{"compound": "tetragonal InSnSe₂", "space_group": "I4mm", "method": "r2SCAN+rVV10", "R at λ = 450 nm [%]": 57, "R at λ = 550 nm [%]": 44, "R at λ = 633 nm [%]": 43, "R at λ = 650 nm [%]": 47}
{"compound": "orthorhombic AgIn₅", "space_group": "Cmmm", "method": "r2SCAN", "R at λ = 450 nm [%]": 89, "R at λ = 550 nm [%]": 89, "R at λ = 633 nm [%]": 89, "R at λ = 650 nm [%]": 89}
{"compound": "tetragonal TaNi₉Si₂", "space_group": "P4/mmm", "method": "r2SCAN", "R at λ = 450 nm [%]": 54, "R at λ = 550 nm [%]": 59, "R at λ = 633 nm [%]": 63, "R at λ = 650 nm [%]": 64}
{"compound": "ScMnCoP2", "space_group": "I-4m2", "method": "r2SCAN", "R at λ = 450 nm [%]": 42, "R at λ = 550 nm [%]": 43, "R at λ = 633 nm [%]": 42, "R at λ = 650 nm [%]": 41}
{"compound": "tetragonal RhPd₂Zn₃", "space_group": "P4/mmm", "method": "r2SCAN", "R at λ = 450 nm [%]": 48, "R at λ = 550 nm [%]": 58, "R at λ = 633 nm [%]": 58, "R at λ = 650 nm [%]": 59}
{"compound": "tetragonal HfIr₄Zn₂Sn", "space_group": "P4/mmm", "method": "r2SCAN", "R at λ = 450 nm [%]": 50, "R at λ = 550 nm [%]": 49, "R at λ = 633 nm [%]": 51, "R at λ = 650 nm [%]": 51}
{"compound": "orthorhombic La₂ZnSi", "space_group": "Imm2", "method": "r2SCAN", "R at λ = 450 nm [%]": 56, "R at λ = 550 nm [%]": 59, "R at λ = 633 nm [%]": 60, "R at λ = 650 nm [%]": 60}
{"compound": "orthorhombic Y₃SnTe₂", "space_group": "Immm", "method": "r2SCAN+rVV10", "R at λ = 450 nm [%]": 35, "R at λ = 550 nm [%]": 36, "R at λ = 633 nm [%]": 37, "R at λ = 650 nm [%]": 37}